Calculated properties

Mo₂S₃Te in P3m1, biaxially strained by -4.5% in the (0001) plane | GLLB-SC | effective mass of electrons: 0.50 m_e
intermetallic WCu in P4/mmm | DFT (PBE) | cell volume per atom: 14.0 Å³ per atom
hafnium zirconium titanium nitride (Hf₂Zr₃Ti₂N₇) in C2/m, uniaxial strain ε = -3% along [001] | DFT (PBEsol) | longest Zr bond length in the first coordination shell: 2.265 Å | average lateral strain: 0.743 %
As2Sb2SeTe5 in Cm | PET-OMAD-S (machine-learned potential) | K0: 39 GPa
scandium tantalum nitride (ScTaN₂) in P6₃/mmc | MACE-MPA-0 (machine-learned potential) | cell volume per atom: 10.8 Å³ per atom
MgAg₂SiTe₄ in Ama2 | DFT (PBE) (remark: doubtful) | density of states N(E) averaged over approximately EF ± 0.4 eV: 0.318 states/eV per atom
ScNbH2 in Pmmm, +3.6% biaxial strain in the (100) plane, other dimensions held | DFT (PBE) (remark: without LO-TO splitting) | maximum zone-center phonon frequency (no LO-TO splitting): 1300 cm⁻¹
gallium zirconium tungsten oxide (Ga₂ZrWO₈) in Amm2 | DFT (r2SCAN) (remark: doubtful: it includes the strain energy of another functional's geometry) | heat of formation: -2.28 eV/atom
HfZrNb2O8 in P2/m, +1.5% uniaxial strain along [010] | DFT (PBE) | ΔE vs. the undeformed cell: 1.120 meV per atom | uniaxial stress (+ tensile, − compressive): 2.576 GPa
intermetallic YAlPb in Cmcm | vdW-DF-C09 | density of states N(E) averaged over approximately EF ± 0.2 eV: 0.399 states/eV per atom
bismuth iron aluminum oxide (Bi₂FeAlO₆) in P4/mmm | DFT (PBE) | unit-cell edge length a: 3.803 Å | cell parameter along the c axis: 7.703 Å | ρ: 8.893 g cm⁻³ | average nearest-neighbor distance ⟨dNN⟩: 2.059 Å
LiBaTiBiO₆ in F-43m, at 12 GPa | revPBE | theoretical smallest direct gap: 1.053 eV